First-principles data

Hf₆Sb₂As, film, in (10-10) orientation,, about 13 Å thick (on the ordered crystal's own axes), with Ti for the outermost Hf; HISS; density of states within about 0.2 eV of the Fermi level: 0.265 states/eV per atom; spin polarisation near the Fermi level: -5.18 %; largest spin moment on one atom: 1.491 μB
TaCo₃(100) surface (I4/mmm), 3.6 Å film; DFT (r2SCAN); density of states within about 0.2 eV of the Fermi level: 0.845 states/eV per atom; spin polarisation near the Fermi level: 11.77 %; largest spin moment on one atom: 1.841 μB
In2GaSb3 (C2/m), (110) surface, 8.6 Å film; hybrid DFT (HSE06) (remark: doubtful); density of states within about 0.2 eV of the Fermi level: 0.249 states/eV per atom
SrPdCuGe₂(100) surface (I-4m2), 8.6 Å film; DFT (r2SCAN); density of states within about 0.2 eV of the Fermi level: 0.579 states/eV per atom